crystal, symmetry, method, result
RbNa3Au2Sb2, Pm, r²SCAN+rVV10, average volume per atom 28.3 Å^3/atom
PuNi3-type ThFe3, -, r2SCAN, enthalpy of formation 0.05 eV/atom
monoclinic Cs2MoO2S2, #14, r²SCAN+rVV10, effective hole mass along a direction tilted 28° from the normal to the b–c plane 2.7 mₑ; hole effective mass along b 6.7 mₑ; effective mass of holes at an angle of 8° to [10−1] 21 mₑ
Ag2Ga4Al3, P-1, r2SCAN, density of states at the Fermi level 0.29 per eV per atom
triclinic HgC3NH4Cl2, #2, HSE06, calculated band gap 3.95 eV
orthorhombic Co5Ni2Pt, #59, r2SCAN, resistivity–mean free path product along the worst axis 12.4 ×10⁻¹⁶ Ω m²; transport spin polarization 73 %
EuRu2Ge2, I4/mmm, r2SCAN, average volume per atom 18.5 Å^3/atom
tetragonal vanadium diantimonide, #140, r2SCAN, rigidity modulus 35.4 GPa; E 91.3 GPa; Poisson's ratio ν 0.29; ρ_calc 7.62 g/cc; bulk modulus 70.0 GPa; universal elastic anisotropy index 1.8
tetragonal La2ScZnO, #123, r2SCAN, density of states at the Fermi level 0.82 per eV per atom
trigonal BiNiAtO6, #163, r²SCAN+U, modulus of the nickel nuclear quadrupole coupling e²Qq/h 1.07 MHz; position of the highest-frequency peak in the nickel NQR spectrum 0.534 MHz; principal EFG component Vzz at the At site 5.23 ×10²¹ V/m²; EFG asymmetry parameter η at the At site 0.00; principal EFG component Vzz at the O site 13.7 ×10²¹ V/m²; EFG asymmetry parameter η at the O site 0.63
tetragonal Ba2Au4In3Ge, #115, r2SCAN, Ba 5d partial density of states at the Fermi level per eV per Ba atom 0.70; Au 5d partial density of states at the Fermi level per eV per Au atom 0.11; In 5s partial density of states at the Fermi level per eV per In atom 0.075; In 5p partial density of states at the Fermi level per eV per In atom 0.80; Ge 4s partial density of states at the Fermi level per eV per Ge atom 0.053; Ge 4p partial density of states at the Fermi level per eV per Ge atom 0.48
hexagonal ScCuIn, #189, r2SCAN, modulus of the indium nuclear quadrupole coupling e²Qq/h 129 MHz; position of the highest-frequency peak in the indium NQR spectrum 19.7 MHz
orthorhombic Li5MoBr8, #65, r²SCAN+U, magnetic moment 0.00 μB per atom
orthorhombic iron oxychloride, #59, r²SCAN+U+rVV10, effective mass of electrons 2.90 mₑ
monoclinic C10H16BrCuN4S2, #15, r²SCAN+rVV10 shifted to the HSE06 gap, n∞ 1.77; electronic part of the relative permittivity (εel) 3.13; optical constant n at 589 nm 1.81; long-wavelength birefringence 0.116; birefringence (λ = 589 nm) 0.143; Abbe number 23
orthorhombic BaZnSe2, #26, r²SCAN+rVV10, effective mass of electrons 0.33 mₑ
orthorhombic Ba3Nb2O7, #65, r²SCAN+rVV10, 5p orbital population per Ba atom (occupied states) 5.9; EF-referenced center of mass of the occupied Ba 5p partial DOS -14.43 eV; 4d orbital population per Nb atom (occupied states) 2.9; EF-referenced center of mass of the occupied Nb 4d partial DOS -5.20 eV; 2p orbital population per O atom (occupied states) 5.0; EF-referenced center of mass of the occupied O 2p partial DOS -5.56 eV
triclinic Na3(H2SO4)(HSO4)3, #1, r²SCAN with spin–orbit coupling, magnitude of the valence-band spin splitting 0.00 meV; CB spin splitting 0.00 meV
TlAcGeS4, P21/m, r²SCAN+rVV10, hole effective mass along b 0.28 mₑ; hole effective mass mh* at 5° from [100] 6.4 mₑ; mh* (5° from c*) 22 mₑ
orthorhombic Fe2ZrO5, #63, r²SCAN+U, electron effective mass for density of states calculations 35 mₑ; conduction band effective density of states Nc at room temperature 5.2e+21 per cm³; energy offset of the next same-spin conduction band 0.00 eV; effective mass of a hole (m*h) 5.8 mₑ; mdh* 6.5 mₑ; valence-band effective DOS at room temperature 4.2e+20 per cm³
triclinic C10H8CoN2O6V2, #2, r²SCAN+rVV10, energy offset ΔE to the next same-spin valence band 0.07 eV
tetragonal Ta5Sb4, #87, r2SCAN, ε2 at 3 eV excluding the intraband (Drude) term 13; ε2 at 5 eV excluding the intraband (Drude) term 11
tetragonal V2MnFe, #123, r2SCAN, Re(ε) at 633 nm 6.3; imaginary dielectric function ε2(633 nm) 18
tetragonal Ti4GeBi2, #140, r2SCAN, smallest germanium–germanium separation d_min 2.51 Å; dNN(Ti–Ge) 2.64 Å; dNN(Ti–Bi) 2.89 Å